* In3GaO6 (Cmc21): r²SCAN mean electron mass 0.20 electron masses
* C8H20AlN3 (P-1): r2SCAN+rVV10 mean electron mass 0.86 electron masses
* C5H8NO4Tl (P21): r2SCAN+rVV10 mean electron mass 1.50 electron masses
* Cs3Rb2AgCl6 (C2/m): r2SCAN+rVV10 mean electron mass 0.46 electron masses
* TlBr2 (Pnna): r2SCAN+rVV10 mean electron mass 0.64 electron masses
* Pb2Cu(AsO4)2 (C2/m): r²SCAN mean electron mass 5.50 electron masses
* RbTcHCl6 (P1): r2SCAN+rVV10 mean electron mass 17.00 electron masses
* Rb6CdBr8 (Fm-3m): r2SCAN+rVV10 mean electron mass 0.52 electron masses